Task: estimate the RPBE + transition-state theory with r²SCAN vibrations result for HfSi (space group Pnma) (stoichiometric crystal) (remark: the same calculation in r2SCAN missed its lab check on diffusion in compounds; a lower path may exist).
Answer: activation energy for net-transport (not tracer) diffusion of Si along the b axis at 300 °C 2.84 eV, log₁₀ of the b-axis Si diffusivity for net mass transport (not the tracer diffusivity) in cm²/s at 100 °C -40.1, log₁₀ of the b-axis Si diffusivity for net mass transport (not the tracer diffusivity) in cm²/s at 300 °C -26.7 and log₁₀ of the b-axis Si diffusivity for net mass transport (not the tracer diffusivity) in cm²/s at 400 °C -23.0

Task: estimate the PBEsol + transition-state theory with r²SCAN vibrations result for TiSi2 (space group Fddd, #70) (0.2 at.% excess Ti, with a the shortest axis and c the longest) (remark: the same calculation in r2SCAN missed its lab check on diffusion in compounds; leaves out a mechanism that could be faster; a lower path may exist).
Answer: activation energy for net-transport (not tracer) diffusion of Si along the b axis at 300 °C 2.37 eV, log₁₀ of the b-axis Si diffusivity for net mass transport (not the tracer diffusivity) in cm²/s at 100 °C -33.6, log₁₀ of the b-axis Si diffusivity for net mass transport (not the tracer diffusivity) in cm²/s at 300 °C -22.4 and log₁₀ of the b-axis Si diffusivity for net mass transport (not the tracer diffusivity) in cm²/s at 400 °C -19.3

Q: What does PBEsol + transition-state theory with r²SCAN vibrations give for TiSi (space group Pnma, #62) (0.2 at.% excess Si) (remark: the same calculation in r2SCAN missed its lab check on diffusion in compounds; leaves out a mechanism that could be faster; a lower path may exist)?
A: The activation energy for net-transport (non-tracer) diffusion of Si along the c axis at 300 °C is 3.38 eV, the log10 of the mass-transport (non-tracer) diffusion coefficient of Si along the c axis in cm²/s at 100 °C is -50.8, the log10 of the mass-transport (non-tracer) diffusion coefficient of Si along the c axis in cm²/s at 300 °C is -34.9 and the log10 of the mass-transport (non-tracer) diffusion coefficient of Si along the c axis in cm²/s at 400 °C is -30.5.

Task: estimate the r²SCAN + transition-state theory with r²SCAN vibrations result for HfSi2 (space group Cmcm, #63) (stoichiometric crystal) (remark: this method missed its lab check on diffusion in compounds; a lower path may exist).
Answer: activation energy for net-transport (not tracer) diffusion of Si along the b axis at 300 °C 2.41 eV, log₁₀ of the b-axis Si diffusivity for net mass transport (not the tracer diffusivity) in cm²/s at 100 °C -33.7, log₁₀ of the b-axis Si diffusivity for net mass transport (not the tracer diffusivity) in cm²/s at 300 °C -22.4, log₁₀ of the b-axis Si diffusivity for net mass transport (not the tracer diffusivity) in cm²/s at 400 °C -19.2, Arrhenius prefactor for net Si transport diffusivity (not tracer diffusivity) along b 0.06 cm²/s and activation volume ΔV* of the net-transport diffusion coefficient of Si along b (not the tracer coefficient) 0.94 atomic volumes

Q: What does RPBE + transition-state theory with r²SCAN vibrations give for Pt2Si (space group I4/mmm, #139) (0.2 at.% excess Pt) (remark: the same calculation in r2SCAN missed its lab check on diffusion in compounds; a lower path may exist)?
A: The E_a of Si net-transport diffusivity (not tracer) at 300 °C, ⊥ c is 2.49 eV, the common logarithm of the basal-plane net-transport diffusivity (not the tracer value) of silicon in cm²/s at 100 °C is -36.5, the common logarithm of the basal-plane net-transport diffusivity (not the tracer value) of silicon in cm²/s at 300 °C is -24.8 and the common logarithm of the basal-plane net-transport diffusivity (not the tracer value) of silicon in cm²/s at 400 °C is -21.5.

Q: What does r²SCAN + transition-state theory with r²SCAN vibrations give for Pd2Si (space group P-62m, #189) (0.2 at.% excess Si) (remark: this method missed its lab check on diffusion in compounds; the crystal distorts easily, so it may depend on the cell; a lower path may exist)?
A: The activation energy for net-transport (non-tracer) diffusion of Si along the c axis at 300 °C is 0.00 eV and the activation volume of the non-tracer, net-transport diffusivity of Si in the [001] direction is 0.00 atomic volumes.

Task: estimate the PBEsol + transition-state theory with r²SCAN vibrations result for Hf2Si (space group I4/mcm, #140) (0.2 at.% excess Si) (remark: the same calculation in r2SCAN missed its lab check on diffusion in compounds; a lower path may exist).
Answer: E_a of Si net-transport diffusivity (not tracer) at 300 °C, ⊥ c 4.41 eV, common logarithm of the basal-plane net-transport diffusivity (not the tracer value) of silicon in cm²/s at 100 °C -61.2, common logarithm of the basal-plane net-transport diffusivity (not the tracer value) of silicon in cm²/s at 300 °C -40.4 and common logarithm of the basal-plane net-transport diffusivity (not the tracer value) of silicon in cm²/s at 400 °C -34.7

Task: estimate the PBEsol + transition-state theory with r²SCAN vibrations result for CaSi (space group Cmcm, #63) (0.2 at.% excess Si) (remark: the same calculation in r2SCAN missed its lab check on diffusion in compounds; a lower path may exist).
Answer: activation energy for net-transport (not tracer) diffusion of Si along the b axis at 300 °C 1.47 eV, log₁₀ of the b-axis Si diffusivity for net mass transport (not the tracer diffusivity) in cm²/s at 100 °C -23.5, log₁₀ of the b-axis Si diffusivity for net mass transport (not the tracer diffusivity) in cm²/s at 300 °C -17.1 and log₁₀ of the b-axis Si diffusivity for net mass transport (not the tracer diffusivity) in cm²/s at 400 °C -15.0

Task: estimate the r²SCAN + transition-state theory with r²SCAN vibrations result for Rh2Si (space group Pnma, #62) (stoichiometric crystal) (remark: this method missed its lab check on diffusion in compounds; a lower path may exist).
Answer: Arrhenius activation energy of the a-axis net-transport diffusion coefficient (not the tracer one) of Si at 300 °C 4.08 eV, base-10 logarithm of the net-transport diffusion coefficient of silicon along [100], as distinct from its tracer value, in cm²/s at 100 °C -54.9, base-10 logarithm of the net-transport diffusion coefficient of silicon along [100], as distinct from its tracer value, in cm²/s at 300 °C -35.7, base-10 logarithm of the net-transport diffusion coefficient of silicon along [100], as distinct from its tracer value, in cm²/s at 400 °C -30.4, frequency factor D_0 for net Si transport along a (not the tracer value) 1 cm²/s and activation volume ΔV* of the net-transport diffusion coefficient of Si along a (not the tracer coefficient) 1.28 atomic volumes

Q: What does RPBE + transition-state theory with r²SCAN vibrations give for Zr2Si (space group I4/mcm, #140) (0.2 at.% excess Zr) (remark: the same calculation in r2SCAN missed its lab check on diffusion in compounds; a lower path may exist)?
A: The E_a of Si net-transport diffusivity (not tracer) at 300 °C, ⊥ c is 4.84 eV, the common logarithm of the basal-plane net-transport diffusivity (not the tracer value) of silicon in cm²/s at 100 °C is -68.1, the common logarithm of the basal-plane net-transport diffusivity (not the tracer value) of silicon in cm²/s at 300 °C is -45.1 and the common logarithm of the basal-plane net-transport diffusivity (not the tracer value) of silicon in cm²/s at 400 °C is -38.8.

Q: What does RPBE + transition-state theory with r²SCAN vibrations give for RhSi (space group Pnma, #62) (0.2 at.% excess Si) (remark: the same calculation in r2SCAN missed its lab check on diffusion in compounds; a lower path may exist)?
A: The Arrhenius activation energy of the a-axis net-transport diffusion coefficient (not the tracer one) of Si at 300 °C is 2.73 eV, the base-10 logarithm of the net-transport diffusion coefficient of silicon along [100], as distinct from its tracer value, in cm²/s at 100 °C is -39.1, the base-10 logarithm of the net-transport diffusion coefficient of silicon along [100], as distinct from its tracer value, in cm²/s at 300 °C is -26.2 and the base-10 logarithm of the net-transport diffusion coefficient of silicon along [100], as distinct from its tracer value, in cm²/s at 400 °C is -22.6.

Q: What does r²SCAN + transition-state theory with r²SCAN vibrations give for OsSi (space group Pm-3m, #221) (stoichiometric crystal) (remark: this method missed its lab check on diffusion in compounds; uses lower magnetic states in which it wasn't relaxed; a lower path may exist)?
A: The -d ln D/d(1/k_BT) at 300 °C, D being the net-transport (not tracer) diffusivity of Si is 2.92 eV, the log₁₀(D / cm² s⁻¹) for net Si transport at 100 °C (non-tracer) is -40.4, the log₁₀(D / cm² s⁻¹) for net Si transport at 300 °C (non-tracer) is -26.6, the log₁₀(D / cm² s⁻¹) for net Si transport at 400 °C (non-tracer) is -22.8, the frequency factor D_0 for net Si transport (not the tracer value) is 0.1 cm²/s and the activation volume describing the pressure dependence of the net-transport, non-tracer diffusivity of Si is 1.13 atomic volumes.

Q: What does PBEsol + transition-state theory with r²SCAN vibrations give for Ru2Si (space group Pnma) (stoichiometric crystal) (remark: the same calculation in r2SCAN missed its lab check on diffusion in compounds; a lower path may exist)?
A: The activation energy for net-transport (non-tracer) diffusion of Si along the c axis at 300 °C is 4.01 eV, the log10 of the mass-transport (non-tracer) diffusion coefficient of Si along the c axis in cm²/s at 100 °C is -53.9, the log10 of the mass-transport (non-tracer) diffusion coefficient of Si along the c axis in cm²/s at 300 °C is -35.0 and the log10 of the mass-transport (non-tracer) diffusion coefficient of Si along the c axis in cm²/s at 400 °C is -29.8.